Simulation summary

Within DFT-PBEsol, AgLiO4Sb2 (space group Pm) is found to have a mean atomic volume of 15.1 Å³ per atom.
Within DFT (r2SCAN), a neutral Pd vacancy (site 4 of 4) in Bi2HfPd9 (space group P4/mmm) (24-atom simulation cell) is found to have a mean outward displacement of first-shell atoms from the defect site of -0.027 Å and a largest displacement magnitude among host-lattice atoms of 0.115 Å.
Within rMS-RPBEl, a neutral W vacancy in MoRh2W (space group Pmm2) (supercell size: 32 atoms, reference: pure elements) (remark: doubtful: it includes the strain energy of another functional's geometry) is found to have an E_f of 3.13 eV.
Ni2Sc2Si (space group Immm) was studied in SOGGA (remark: doubtful: it includes the strain energy of another functional's geometry), where its enthalpy of formation equals -0.75 eV atom⁻¹.
the orthorhombic PtSi (001) surface (8.9 Å slab) was studied in DFT-PBEsol, where its E_surf equals 1.73 J m-2.
Within r2SCAN+SOC, a Be dopant on a Pd site in InPd3 (space group Pm-3m) (on 1 of 24 sublattice sites) is found to have an average DOS within approximately ±0.4 eV of the Fermi level of 0.530 states/eV per atom.
the AlIn3N5Sc (100) surface (space group Imm2) (3.4 Å slab) was studied in HSE03, where its electron affinity (EA) equals 3.18 eV.
Si substituting for Ga in In3GaAl4P8 (space group P3m1) (1 in 4) was studied in DFT (LDA) (remark: doubtful), where its total spin moment per cell equals 0.340 μ_B and its maximum site-projected spin moment equals 0.095 μ_B.
Within DFT (LDA), a Zr dopant on an Y site in Sc7Y (space group Fm-3m) (on 1 of 4 sublattice sites) (remark: doubtful: it includes the strain energy of another functional's geometry) is found to have a substitution energy of -0.27 eV.
Sb substituting for As in chalcopyrite ZnSiAs2 (space group I-42d) (1 in 16) was studied in DFT (LDA) (remark: doubtful: it includes the strain energy of another functional's geometry), where its substitution energy equals 0.69 eV.
Within DFT-PBEsol, the F8Fe2Mn (101) surface (space group I-42m) (13.0 Å slab) (remark: not the ground state) is found to have an average DOS within approximately ±0.2 eV of the Fermi level of 0.602 states/eV per atom, a spin polarization P close to the Fermi level of -63.75 % and a maximum site-projected spin moment of 4.213 μ_B.
BiO12Sb3W2 (space group Cm) was studied in PET-OMAD-S (machine-learned potential), where its highest Gamma-point phonon wavenumber of the calculated cell equals 913.1 cm-1.